First-principles data

1. HfZrN2 (space group P-6m2), (11-20) surface, 4.7 Å film: vdW-DF-cx work function 3.19 eV
2. ZrTa3C4 (zirconium tantalum carbide) (space group P21/m), (0 1 0)-oriented surface, 8.0 Å thin film: r²SCAN work function 3.64 eV
3. ordered Mg0.2Zn0.8O (space group C2/m), (1 0 0)-oriented surface, 13.0 Å thin film: PBEsol work function 4.94 eV
4. BO2N (space group Pmm2), sheet, 3 layers: r²SCAN+rVV10 (remark: doubtful) work function 7.93 eV
5. NiCo2SiGe (space group P-6m2), (11-20)-oriented surface, 7.6 Å thin film: vdW-DF work function 4.59 eV
6. Si2CGe (space group P3m1), (11-20) surface, 8.6 Å film: PBEsol work function 4.51 eV
7. Sb2Te3, point defect As_Te (6-fold site) in a sheet, 8.33% As-doped, at an in-plane biaxial strain of -2%: HSE03 work function 5.08 eV
8. rock-salt LuSe (space group Fm-3m), (110) surface, 4.0 Å film: PBE+D4 work function 3.18 eV
9. Ru2ZnGe (ruthenium zinc germanide) (space group P4/mmm), (1 1 0)-oriented surface, 8.4 Å thin film: r²SCAN work function 4.70 eV
10. TiTaGe2Si2 (space group C2), (100) surface, 6.5 Å film: PBEsol work function 4.40 eV
11. PtNi5 intermetallic (space group C2/m), (1 0 0)-oriented surface, 12.2 Å thin film: PBEsol work function 5.22 eV
12. L10 NiFe (space group P4/mmm), (110) surface, 10.5 Å film: PBEsol work function 4.75 eV
13. MgCu2SnSe4 (magnesium copper tin selenide) (space group C2/m), (1 0 0)-oriented surface, 6.3 Å thin film: PBE+D3(BJ) work function 5.30 eV
14. WGeSi (space group P4/nmm), (1 0 0)-oriented surface, 11.4 Å thin film: PBEsol work function 4.86 eV
15. Pd2GaSb (palladium gallium antimonide) (space group Pmn21), (1 0 0)-oriented surface, 3.7 Å thin film: PBE work function 4.41 eV
16. Li9Al4 intermetallic (space group P-1), (1 0 0)-oriented surface, 13.0 Å thin film: PBE work function 3.68 eV
17. Ag2NiSn intermetallic (space group P4/nmm), (1 0 0)-oriented surface, 8.3 Å thin film: PBEsol work function 4.50 eV
18. PtBi2 intermetallic (space group I4/mmm), (1 0 0)-oriented surface, 5.1 Å thin film: PBEsol work function 4.06 eV
19. Cu2TlS2 (copper thallium sulfide) (space group I4/mmm), (1 0 1)-oriented surface, 3.6 Å thin film: r²SCAN work function 5.25 eV
20. TiZnTe4 (titanium zinc telluride) (space group P2/m), (1 0 0)-oriented surface, 17.7 Å thin film: r²SCAN+SOC work function 5.16 eV
21. W2MoGe3Si3 (space group Cm), (0 1 0)-oriented surface, 7.0 Å thin film: PBEsol work function 4.33 eV
22. PdZn intermetallic, (101) slab, thickness ≈ 9 Å, Mg substituted for the outermost Zn: LDA work function 4.00 eV
23. fcc Zr, (0 0 1)-oriented surface, 6.7 Å thin film: MS2 work function 3.82 eV; vs expt.: Zr (P63/mmc): work function = 4.1 eV (thermionic emission)
24. FeB-type TiSi, (1 0 0)-oriented surface, 9.7 Å thin film: PBE work function 2.65 eV